First-principles data

RPBE+D4 run on Mn substituting for Al at the coincidence interface of NiAl(110) with two sheets of graphene, one solute atom per 1.04 nm², matched at 9:20 surface cells, rotated by 30°, graphene strained by 0.8% and -1.2% (remark: not checked against measurements; an idealized interface, with no sites tried inside the graphene) finished: segregation energy from a substitutional site in bulk NiAl (negative if bound) (most stable site) = -0.03 eV